G0W0@ωB97X-D3(BJ)//ωB97X-D3(BJ) run on gaseous PtCl4, name: platinum tetrachloride (remark: not checked against measurements) finished: binding energy of the occupied level numbered 1 from the HOMO, degenerate sets counted once = 10.8 eV, binding energy of the occupied level numbered 2 from the HOMO, degenerate sets counted once = 10.9 eV, binding energy of the occupied level numbered 3 from the HOMO, degenerate sets counted once = 11.2 eV, binding energy of the occupied level numbered 4 from the HOMO, degenerate sets counted once = 11.3 eV, binding energy of the occupied level numbered 5 from the HOMO, degenerate sets counted once = 11.9 eV, binding energy of the occupied level numbered 6 from the HOMO, degenerate sets counted once = 12.0 eV
G0W0@ωB97X-D3(BJ)//ωB97X-D3(BJ) run on gaseous LaOBr, name: bromooxolanthanum (remark: not checked against measurements) finished: binding energy of the occupied level numbered 1 from the HOMO, degenerate sets counted once = 9.0 eV, binding energy of the occupied level numbered 2 from the HOMO, degenerate sets counted once = 9.5 eV, binding energy of the occupied level numbered 3 from the HOMO, degenerate sets counted once = 9.7 eV, binding energy of the occupied level numbered 4 from the HOMO, degenerate sets counted once = 9.9 eV, binding energy of the occupied level numbered 5 from the HOMO, degenerate sets counted once = 10.0 eV, binding energy of the occupied level numbered 6 from the HOMO, degenerate sets counted once = 10.4 eV
G0W0@ωB97X-D3(BJ)//ωB97X-D3(BJ) run on gaseous CClBr, name: bromochloromethylene finished: binding energy of the occupied level numbered 1 from the HOMO, degenerate sets counted once = 9.9 eV, binding energy of the occupied level numbered 2 from the HOMO, degenerate sets counted once = 11.4 eV, binding energy of the occupied level numbered 3 from the HOMO, degenerate sets counted once = 11.8 eV, binding energy of the occupied level numbered 4 from the HOMO, degenerate sets counted once = 14.1 eV, binding energy of the occupied level numbered 5 from the HOMO, degenerate sets counted once = 15.3 eV, binding energy of the occupied level numbered 6 from the HOMO, degenerate sets counted once = 19.6 eV
G0W0@ωB97X-D3(BJ)//ωB97X-D3(BJ) run on gaseous MoF2(NH2), name: amidodifluoromolybdenum (remark: not checked against measurements) finished: binding energy of the occupied level numbered 1 from the HOMO, degenerate sets counted once = 8.9 eV, binding energy of the occupied level numbered 2 from the HOMO, degenerate sets counted once = 9.3 eV, binding energy of the occupied level numbered 3 from the HOMO, degenerate sets counted once = 9.5 eV, binding energy of the occupied level numbered 4 from the HOMO, degenerate sets counted once = 10.9 eV, binding energy of the occupied level numbered 5 from the HOMO, degenerate sets counted once = 13.9 eV, binding energy of the occupied level numbered 6 from the HOMO, degenerate sets counted once = 14.2 eV
G0W0@ωB97X-D3(BJ)//ωB97X-D3(BJ) run on gaseous Zn(NEt2), name: (diethylamido)zinc (remark: not checked against measurements) finished: binding energy of the occupied level numbered 1 from the HOMO, degenerate sets counted once = 7.6 eV, binding energy of the occupied level numbered 2 from the HOMO, degenerate sets counted once = 7.7 eV, binding energy of the occupied level numbered 3 from the HOMO, degenerate sets counted once = 10.9 eV, binding energy of the occupied level numbered 4 from the HOMO, degenerate sets counted once = 11.5 eV, binding energy of the occupied level numbered 5 from the HOMO, degenerate sets counted once = 12.0 eV, binding energy of the occupied level numbered 6 from the HOMO, degenerate sets counted once = 12.2 eV
G0W0@ωB97X-D3(BJ)//ωB97X-D3(BJ) run on gaseous Nb(NEt2)2, name: bis(diethylamido)niobium (remark: not checked against measurements) finished: binding energy of the occupied level numbered 1 from the HOMO, degenerate sets counted once = 5.9 eV, binding energy of the occupied level numbered 2 from the HOMO, degenerate sets counted once = 6.1 eV, binding energy of the occupied level numbered 3 from the HOMO, degenerate sets counted once = 6.2 eV, binding energy of the occupied level numbered 4 from the HOMO, degenerate sets counted once = 7.9 eV, binding energy of the occupied level numbered 5 from the HOMO, degenerate sets counted once = 8.5 eV, binding energy of the occupied level numbered 6 from the HOMO, degenerate sets counted once = 10.6 eV
G0W0@ωB97X-D3(BJ)//ωB97X-D3(BJ) run on gaseous PHF, name: fluorohydridophosphorus (remark: not checked against measurements) finished: binding energy of the occupied level numbered 1 from the HOMO, degenerate sets counted once = 9.5 eV, binding energy of the occupied level numbered 2 from the HOMO, degenerate sets counted once = 11.4 eV, binding energy of the occupied level numbered 3 from the HOMO, degenerate sets counted once = 11.9 eV, binding energy of the occupied level numbered 4 from the HOMO, degenerate sets counted once = 16.1 eV, binding energy of the occupied level numbered 5 from the HOMO, degenerate sets counted once = 16.1 eV, binding energy of the occupied level numbered 6 from the HOMO, degenerate sets counted once = 16.8 eV
G0W0@ωB97X-D3(BJ)//ωB97X-D3(BJ) run on gaseous GaMe3(OMe2), name: (dimethyl ether)trimethylgallium finished: binding energy of the occupied level numbered 1 from the HOMO, degenerate sets counted once = 9.1 eV
G0W0@ωB97X-D3(BJ)//ωB97X-D3(BJ) run on gaseous HfCl3(dmp), name: trichloro(3-dimethylaminopropyl)hafnium (remark: not checked against measurements) finished: binding energy of the occupied level numbered 1 from the HOMO, degenerate sets counted once = 9.4 eV, binding energy of the occupied level numbered 2 from the HOMO, degenerate sets counted once = 10.9 eV, binding energy of the occupied level numbered 3 from the HOMO, degenerate sets counted once = 11.2 eV, binding energy of the occupied level numbered 4 from the HOMO, degenerate sets counted once = 11.5 eV, binding energy of the occupied level numbered 5 from the HOMO, degenerate sets counted once = 11.8 eV, binding energy of the occupied level numbered 6 from the HOMO, degenerate sets counted once = 12.1 eV
G0W0@ωB97X-D3(BJ)//ωB97X-D3(BJ) run on gaseous Pd(allyl)2, name: bis(allyl)palladium (remark: not checked against measurements) finished: binding energy of the occupied level numbered 1 from the HOMO, degenerate sets counted once = 7.7 eV, binding energy of the occupied level numbered 2 from the HOMO, degenerate sets counted once = 8.6 eV, binding energy of the occupied level numbered 3 from the HOMO, degenerate sets counted once = 9.1 eV, binding energy of the occupied level numbered 4 from the HOMO, degenerate sets counted once = 9.4 eV, binding energy of the occupied level numbered 5 from the HOMO, degenerate sets counted once = 9.7 eV, binding energy of the occupied level numbered 6 from the HOMO, degenerate sets counted once = 10.7 eV
G0W0@ωB97X-D3(BJ)//ωB97X-D3(BJ) run on gaseous SiMe3(NEt2), name: (diethylamino)trimethylsilane finished: binding energy of the occupied level numbered 1 from the HOMO, degenerate sets counted once = 8.1 eV, binding energy of the occupied level numbered 2 from the HOMO, degenerate sets counted once = 10.8 eV, binding energy of the occupied level numbered 3 from the HOMO, degenerate sets counted once = 11.4 eV, binding energy of the occupied level numbered 4 from the HOMO, degenerate sets counted once = 12.2 eV, binding energy of the occupied level numbered 5 from the HOMO, degenerate sets counted once = 12.9 eV, binding energy of the occupied level numbered 6 from the HOMO, degenerate sets counted once = 13.5 eV